Calculated properties

When CaCu₂O₄ (I4₁/a, #88) is calculated with DD-r²SCANH with spin-orbit coupling, the bandgap difference (lowest direct − fundamental, DD-r2SCANH) is 0.04 eV.
We ran r²SCAN on a EuZn₂Sb₂(10-12) slab (P-3m1, #164) (remark: on (10−12), N next to Zn, H to Sb) and found that its NH₃ dissociated-state energy with the fragments next to each other (r2SCAN meta-GGA) is -0.33 eV.
We ran r²SCAN+rVV10 on Hg₂Cd (I4/mmm, #139) and found that its G is 11 GPa and its elastic modulus is 31 GPa.
We ran r²SCAN on HfPdGa2 (Pnma) and found that its E_form is -0.6 eV per atom.
We ran r²SCAN+rVV10 on YSc₂Sb (Cmcm, #63) and found that its D_calc is 4.92 g/cc, its decomposition energy (negative if stable) is 16 meV/atom, its energy of cohesion is 4.65 eV per atom and its density of states at the Fermi level is 0.56 per eV per atom.
We ran revTPSS on CaTi₂N₃ (Immm, #71) and found that its E_form is -1.6 eV per atom.
We ran HSE06+D3 on Ge(TeO₃)₂ (P2₁/c, #14) and found that its total magnetic moment per atom is 0.0 μ_B/atom.
When a CaBi₆O₄(PO₄)₄(001) slab (P-1, #2) is calculated with r²SCAN, the r2SCAN molecular adsorption energy of H₂ is -0.07 eV.
We ran r²SCAN on Zn at infinite dilution in B20 cobalt monosilicide and found that its ΔH_sol(Zn) is 0.28 eV, its zinc solution energy E_sol at saturation is 0.41 eV and its ΔV_rel(Zn) is 3.4 Å3.
When magnesium germanium diarsenide (I-42d, #122) is calculated with DD-RSH-CAM with spin-orbit coupling, the computed band-gap energy is 1.6 eV.
When the (0001) surface of CuZr4S8 (P3m1) is calculated with the study of adsorption in HSE06 (starting from r²SCAN's structures), the E_ads(H) from HSE06 is 0.84 eV, the E_ads(N) from HSE06 is 0.43 eV and the HSE06 adsorption energy of H relative to that of N is 0.413 eV.
When InAsTe₃ (R3m, #160) is calculated with r²SCAN+rVV10, the mean atomic volume is 33 Å^3/atom.
We ran HSE06 on vanadomalayaite (CaVSiO₅) and found that its total magnetic moment per atom is 0.0 μ_B/atom.
We ran r²SCAN on the (10-11) surface of ThAl3 (P63/mmc) and found that its specific surface energy is 1.3 J m-2.
When BaC4O4 (I4/mcm) is calculated with r²SCAN+rVV10, the D_calc is 3.35 g/cc, the decomposition energy (negative if stable) is 327 meV/atom and the energy of cohesion is 6.23 eV per atom.
When CaPt4Si2 (P42/mnm) is calculated with r²SCAN, the total magnetic moment per atom is 0.0 μ_B/atom.